amorphous mixed oxide of indium, gallium and zinc in the atomic proportions 10:1:1, O atom (bonded to 3 In and 1 Zn at 2.08 to 2.21 Å), melt-quench model no. 2, without defects | HSE06 on r2SCAN geometries (remark: such values missed their lab check; a learned potential made the glass) | ¹⁷O quadrupole coupling constant (C_Q): 2.88 MHz
(Ca, Zr)-codoped w-AlN with Ca on 25% and Zr on 25% of cation sites, zero stress, one Al24Ca12Zr12N48 SQS supercell, coherent switching path through the planar layered-hexagonal structure | PBEsol (remark: the same calculation in r2SCAN+rVV10 missed its lab check; real films switch at far lower fields) | theoretical intrinsic coercivity from the steepest slope of the polarization-reversal path, forward: 9.4 MV/cm | intrinsic switching field from the maximum slope of the energy path, backward: 9.4 MV/cm
Sr (single atom) / free-standing pristine 1L 1T-PtS2, TS for passing through the sheet | r2SCAN+rVV10 | deformation energy of the sheet: 7.47 eV
amorphous HfO2 with 6.7 OH/nm², reaction O-[C3H9Si]* + Hf(NMe2)4 → O-Hf(NMe2)3* + [C3H9Si]NMe2 (Hf(NMe2)4 = tetrakis(dimethylamido)hafnium) at a full inhibitor layer of (diethylamino)trimethylsilane (bound by SiMe3(NEt2) + H* → SiC3H9* + C4H11N; 2.5 per nm²), less one molecule per cell,, 1.19 nm² surface unit cell | r2SCAN+rVV10 (remark: not checked against measurements; one patch of a glass that a learned potential made; other bonds change too) | reaction energy with the products still adsorbed, referenced to the separated reactants: -1.42 eV | net reaction energy with reactants and products at infinite separation: -0.49 eV
neutral Ba atom interacting with a neutral W atom in vacuum, lowest electronic state found, unrestricted calculation | scalar-relativistic MP2 (remark: unlike r2SCAN's) | net number of unpaired spins at a separation of 1.5 Å: 2 | net number of unpaired spins at a separation of 1.6 Å: 2 | net number of unpaired spins at a separation of 1.8 Å: 2
rock-salt magnesia, interstitial B, under the most favourable growth conditions for the dopant, Δμ_B = -0.05 eV relative to the elemental phase | r2SCAN with HSE06 band edges (remark: a lower state may be missing; an unsure finite-size correction; not checked against measurements) | formation energy at the VBM for charge state +3: -5.51 eV | ΔHf (EF = E_VBM + Eg/2): 4.30 eV
As occupying an interfacial Si site in the coincidence-matched Si-terminated CoSi2(111)/Ti(0001) heterostructure, substituting on the most open Si site, one solute atom per 0.86 nm², matched at 7:12 surface cells, rotated by 10.9°, Ti strained by -2.2% and -2.2% | r²SCAN (remark: not checked against measurements; an idealized interface, with no sites tried inside the Ti; the partner has distorted; the host has moments that may be an artifact; the interface was relaxed in a higher electronic state) | segregation energy relative to a substitutional site in bulk CoSi2 (negative = favorable segregation): 0.10 eV
the reaction CH3CCN(CH3)CH3* → N(CH3)2* + CH3CC* on Al/Ni-terminated NiAl(110) | rev-vdW-DF2 (remark: this method missed its lab check) | activation energy (Ea) relative to the adsorbed reactant state: 0.58 eV | transition-state level on the energy profile, with the gas-phase reactant as zero: -1.69 eV
gas-phase reaction SiCl2(NHMe2) → SiCl2 + HNMe2 | a collision-limit estimate on ωB97M-V//PBE0-D3(BJ) (remark: not checked against measurements) | log10(k∞,max/s⁻¹) at 200 °C: 6.0 | log10(k∞,max/s⁻¹) at 300 °C: 8.2 | log10(k∞,max/s⁻¹) at 400 °C: 9.7
molybdenum (Mo) (Im-3m, No. 229), freestanding 0.22 nm (110) film, 1 atom thick, at 300 K, current in the [1-1-1] direction | r²SCAN (remark: not checked against measurements; the relaxation wasn't fully converged; magnetic here, unlike the bulk, perhaps spuriously; functionals differ widely on its moments) | ballistic-limit G/W (chemical potential shift Δμ = -0.2 eV): 7.87 G₀/nm | ballistic-limit G/W (chemical potential shift Δμ = -0.1 eV): 8.40 G₀/nm | ballistic-limit G/W (chemical potential shift Δμ = +0.1 eV): 9.30 G₀/nm | ballistic-limit G/W (chemical potential shift Δμ = +0.2 eV): 9.45 G₀/nm
gaseous Si(SiMe3)(OMe)3 | PBE0-D3(BJ) | Si-Si distance (centre to ligand): 2.343 Å | shortest Si-O bond in the coordination sphere of the central atom: 1.639 angstrom | maximum Si-O distance between the central atom and its ligands: 1.649 angstrom | intrinsic atomic orbital partial charge on the central silicon: 1.40 e | net Bader charge on the Si center: 2.00 e
second transition state in the aqueous cleavage of the Si-N bond of Si(NHSiH3)3-NH2 (a cluster model of silicon nitride) by NH2OH (by its O), 3 further explicit waters, etchant at 1 mol/L, associative path; at this point: Si-N breaks | B3LYP-D4/C-PCM | distance between the central Si and the leaving N: 2.545 angstrom | imag. freq. (abs. value): 127 1/cm
amorphous In-Ga-Zn oxide (In:Ga:Zn = 1:1:2), O atom (bonded to 1 Ga and 2 Zn; 3.30 Å from the defect) at an O vacancy holding one H (charge +1; as H on metal; the missing O was bonded to 1 In, 1 Ga and 2 Zn; nearest metals Zn at 1.9 Å, Zn at 1.9 Å, In at 2.3 Å, Ga at 2.9 Å and Ga at 3.6 Å) | r²SCAN (remark: such values missed their lab check; a learned potential made the glass) | ¹⁷O quadrupole coupling constant (C_Q): -3.63 MHz | EFG asymmetry parameter η: 0.83
reaction 7/2 [Al(N(CH3)2)3]2(g) + 3 [CuCl]3(g) → Cu9Al4(s) + 3 AlCl3(g) + 21 CH3NCH2(g) + 21/2 H2(g) | ωB97M-V with measured sublimation enthalpies and rev-vdW-DF2's formation energy of the solid (remark: this method missed its lab check) | reaction enthalpy at 298 K: 24.54 eV
the gas-phase abstraction Ru(EtCp)(dmpd) + H → Ru(cyclo[C(CH2CH2)CHCHCHCH])(dmpd) + H2, dmpd: 2,4-dimethylpentadienyl | ωB97M-V//ωB97X-D3(BJ) (remark: this method missed its lab check on activation energies; the saddle lies below the separated products) | activation enthalpy at 298 K relative to the separated reactants on the doublet surface: 37.2 kJ/mol
polar orthorhombic (Pca21) HfO2 with 75% Zr on the cation sites, the dopants filling adjacent cation planes in turn, normal to the b axis, free of stress, Zr24Hf8O64 per cell, coherent 180° polarization switching through the tetragonal (t) phase | r2SCAN+rVV10 | volume per cation at the transition state: 33.77 Å^3 | calculated E_gap (at the transition state): 4.76 eV
the gas-phase dissociative electron attachment e⁻ + CHClI → CHI + Cl⁻ | ωB97M-V//ωB97X-D3(BJ) (remark: not checked against measurements; a ground state's spin is unsure) | 0 K thermochemical limit for the reaction: 0.15 eV
adsorption structure of TiCl4 on bare, non-hydroxylated m-WO3(001), molecularly adsorbed at 0.92 per nm² | r2SCAN+rVV10 (remark: not checked against measurements) | adsorption energy, negative when adsorption is favourable: -1.15 eV
wurtzite BeO (P63mc), interstitial Li, with the pure elements as reservoirs | rev-vdW-DF2 with HSE06 band edges (remark: a lower state may be missing; not checked against measurements) | ΔHf (EF = E_VBM + Eg/2): 2.23 eV | stable charge state q at midgap EF: 1 e
the gas-phase ion-pair formation e⁻ + ZnCl(OMe) → ZnCl⁻ + OCH3⁺ (rearranged) + e⁻ | r2SCAN-D4//ωB97X-D3(BJ) (remark: not checked against measurements) | 0 K thermochemical limit for the reaction: 8.66 eV
cubic aluminum antimonide, substitutional As on the Al site | DD-RSH-CAM | ZPL position for electron capture by a center of charge +1: 1.11 eV | lattice relaxation energy for electron capture by the +1 charge state: 0.13 eV | ⟨ħω⟩ (e⁻ capture, initial q = +1): 29 meV | lower bound on the electron–phonon coupling strength (Huang–Rhys S) for electron capture at defect charge +1: 4.3 | classical nonradiative multiphonon (NMP) barrier for electron capture in charge state +1: 1.91 eV | Eem (radiative e⁻ capture, initial charge +1): 0.98 eV
isolated slab of 6 cation layers cleaved from bulk α-Al2O3 (corundum, R-3c) along the (11-20) plane, orientation given for a 4.8 × 4.8 × 13.0 Å bulk cell, top and bottom each with 2 × (O exchanged for 2 F) per 36 Å² | one-shot HSE06 on r2SCAN+rVV10 orbitals and geometries (remark: not checked against measurements; the k-mesh can miss a band edge) | ionization energy averaged over both surfaces: 10.20 eV | χ (mean of both faces): 2.96 eV | calculated E_gap (counting any surface states): 7.24 eV
decomposition of (CH3)3CN* to CH3C(CH2)(CH3)N* + H* over silicon-terminated tetragonal MoSi2(112) with preadsorbed nitrogen (7.3 atoms/nm²), 1.24 nm² surface supercell | harmonic transition-state theory on RPBE//rev-vdW-DF2 (remark: the surface itself rearranges; the layer rearranges into a higher form than its reference, and a lower one may exist; the layer has a lower arrangement that the search missed; may include a further rebuilding of the surface; may be too fast, as any rise to the separated fragments isn't counted) | log10 of the backward rate constant in site⁻¹ s⁻¹ at 300 °C and unit coverages: -5.2
C96H54 model of a-C:H at 36 at% H, reaction C=C + HF → C(F)-CH of one molecule with one C=C bond, at one 1.34 Å bond picked as typical, with the attacked C bonded to 3 C, and the double bond's other C to 1 H and 2 C at angles of 118° and 118° to the bond | transition-state theory on r2SCAN+rVV10 (remark: not checked against measurements; the glass is a bond-switching model; may be several orders of magnitude too high; no tunnelling or back reaction) | common logarithm of the rate constant in s⁻¹ at T = 25 °C, given a molecule neighboring the bond: 0.8 | base-10 logarithm of the per-bond reaction rate in s⁻¹ under equilibrium with the gas phase (p = 1 bar, T = 25 °C): -23.9